With binary-encounter-Bethe (BEB) theory on Hartree-Fock orbitals with an ωB97M-V threshold, we obtain for gaseous CF3NF2 (name: pentafluoromethylamine) (remark: not checked against measurements) an electron energy at the peak of the ionization cross section of 128 eV. Calculations on gaseous cyclohexene with binary-encounter-Bethe (BEB) theory on Hartree-Fock orbitals with an ωB97M-V threshold (remark: not checked against measurements) yield an electron energy at the peak of the ionization cross section of 74 eV. With binary-encounter-Bethe (BEB) theory on Hartree-Fock orbitals with an ωB97M-V threshold, we obtain for gaseous NEt3 (name: triethylamine) (remark: not checked against measurements) an electron energy at the peak of the ionization cross section of 76 eV. Calculations on gaseous allyl (name: allyl radical) with binary-encounter-Bethe (BEB) theory on Hartree-Fock orbitals with an ωB97M-V threshold (remark: not checked against measurements) yield an electron energy at the peak of the ionization cross section of 74 eV.